DFT results

## Ga2Se3 analogue of monolayer α-In2Se3, at +1% biaxial strain, uniform polarization reversal at fixed lattice, starting with the fourfold metal below and sixfold above, s is the path length over all atoms
r2SCAN+rVV10 results
remark: not checked against measurements
energy relative to the start at s = 1.99 Å: 19.5 meV per 5-atom cell
energy relative to the start at s = 2.33 Å: 16.6 meV per 5-atom cell